First-principles data

bare Mo(110) versus amorphous Si$_{3}$N$_{4}$ with 4.3 NH$_{2}$ and 4.3 NH per nm², initial uptake of Mo(CO)6 after the inhibitor 2,2,6,6-tetramethyl-3,5-heptanedione (enol) (100 Pa; a full layer wherever it stays), precursor at 10 Pa | transition-state theory on r2SCAN+rVV10 (no better than guessing on published processes) (remark: this method missed its lab check on sticking probabilities; first steps on ideal surfaces, not a film's selectivity; one patch of a glass that a learned potential made; the slab has a lower form; this approach missed its lab check on selectivity; uptake on Mo(110) is rough) | log10(R_Mo(110)/R_Si$_{3}$N$_{4}$) for uptake at 150 °C 10.8 | log10(R_Mo(110)/R_Si$_{3}$N$_{4}$) for uptake at 250 °C 8.5 | log10(R_Mo(110)/R_Si$_{3}$N$_{4}$) for uptake at 350 °C 6.9